Q: What does one-shot HSE06 on r2SCAN+rVV10 orbitals and geometries give for a free-standing (101) film of 5 cation layers cut from tetragonal (P42/nmc) HfO2 (indexed on a 3.6 × 3.6 × 5.2 Å cell, with 3 HCl taken up on each face per 45 Å² cell) (remark: not checked against measurements; the bare film is only metastable; it may have no barrier to the lower form; only metastable)?
A: The adsorption energy per HCl relative to the bare film (negative if favorable) is -1.103 eV.

Task: estimate the r2SCAN+rVV10 result for an unsupported (011) nanosheet comprising 8 cationic layers of orthorhombic Pca21-Hf0.5Zr0.5O2 (polar axis c, Hf and Zr in alternate planes, with 2 × (F⁻ added on the positive face and O replaced by F on the negative face) per 37 Å² cell) (remark: not checked against measurements; includes the effect of the field from its faces' net charge; the bare film is only metastable; it may have no barrier to the lower form; only metastable).
Answer: ΔE_rxn per surface charge pair for bare slab + HF → modified slab + H2O -2.771 eV

Q: What does PBEsol on r2SCAN+rVV10 geometries give for an isolated slab with 5 metal-atom layers built from bulk Fm-3m ZrO2 in the (111) orientation (with 2 × (O replaced by NH) on each face per 45 Å² cell) (remark: not checked against measurements; the film left that phase as it relaxed, and what it became depends on the search; the bare film was held to its symmetry)?
A: The reaction energy relative to the bare film per O replaced by NH, with NH3 consumed and H2O released (negative if favorable) is 0.814 eV.